Q: What does PBEsol give for a neutral Pt-on-Ru antisite defect (site 2 of 2) in tetragonal Ru₄Pt₃ (I4/mmm) (Ru-rich case, periodic cell with 35 atoms)?
A: The E_form is 0.0 eV.

Task: estimate the r2SCAN+D3(BJ) result for a Pt atom occupying a Ta lattice site (site 1 of 2) in 4Hb-tantalum disulphide (P6₃/mmc) (1 of 12 replaced).
Answer: substitutional energy 3.1 eV

Q: What does LDA give for the neutral Hg vacancy in monoclinic CdHg₂S₃ (C2) (24-atom supercell, referenced to the pure elements) (remark: doubtful: it includes the strain energy of another functional's geometry)?
A: The E_form is 2.0 eV.

Q: What does rev-vdW-DF2 give for orthorhombic ZrPd₂Si₂(010) (Cmc2₁) (5.6 Å thick film) (remark: doubtful: it includes the strain energy of another functional's geometry)?
A: The surface formation energy is 2.1 J/m^2.

Task: estimate the HSE06 result for a Ca atom occupying a La lattice site in t-lanthanum orthovanadate (1 of 6 replaced) (remark: doubtful: the cells may be in different spin or electronic states, so their differences needn't come from the stated change).
Answer: maximum atom-resolved spin moment 0.126 μB

Task: estimate the PET-OMat-S (machine-learned potential) result for the neutral Tl vacancy in tetragonal AgTlI₂ (I4/mcm) (32-atom supercell, referenced to the pure elements).
Answer: E_form 1.0 eV

Q: What does r2SCAN give for the neutral Pd vacancy (12-fold site) in tetragonal Pd₅SnGe (P4/mmm) (28-atom host supercell)?
A: The DOS near EF (about ±0.4 eV) is 0.247 states/eV per atom.

Task: estimate the r2SCAN result for Nb substituting for Ti in TiIrZn2 (F-43m) (1 in 8).
Answer: substitutional energy 0.6 eV